Computed values

In4NPAs2 (P-42m) | PET-OMat-S (machine-learned potential) | shear modulus (Hill average): 27.93 GPa | Young's modulus (Hill average): 72.67 GPa | elastic constant C11: 86.07 GPa | elastic constant C12: 48.23 GPa | elastic constant C13: 47.99 GPa | elastic constant C33: 87.41 GPa
W2Se3Te (C2/m) | rVV10 (remark: doubtful) | hole mass (harmonic mean over directions): 1.032 m_e
Hf3Si3N8 (Pm, no. 6) | WC | electron effective mass: 0.65 electron masses
PtNiAl2 intermetallic (P4/mmm, no. 123), [010]–[001] shear strain: +1.12% | CHGNet 0.3.0 (machine-learned potential) | energy relative to the unstrained cell: 0.276 meV/atom | shear stress: 0.582 GPa
Hf2ZrS2Se4, 2D form | PBEsol | electron affinity: 5.2 eV
barium bismuth antimonide (Ba4BiSb) (I4mm, no. 107), -1% biaxial strain parallel to (001) | AM05 | volume: 42 Å³ per atom
ordered In0.75Ga0.25Se (P3m1, no. 156), uniaxial strain ∥ [0001]: -0.5% | PBE+D3(BJ) | lowest optical phonon at the zone centre (negative if imaginary): 18.88 cm⁻¹
GeSb2Se2Te2 (I-4m2, no. 119) | PET-OMAD-S (machine-learned potential) | lowest optical phonon at the zone centre (negative if imaginary): -115.0 cm⁻¹